When MgMn₃SeSTe₂ (#6) is calculated with HSE06 hybrid DFT (remark: not the ground state), the highest spin magnetic moment among all atomic sites is 4.536 Bohr magnetons.

When InMnGaF₆ (#149) (+1.5% biaxial strain in the (0001) plane) is calculated with GGA-PBEsol, the highest spin magnetic moment among all atomic sites is 4.368 Bohr magnetons, the strain energy is 2.085 meV/atom and the direction-averaged in-plane stress σip (positive for tension) is 1.371 GPa.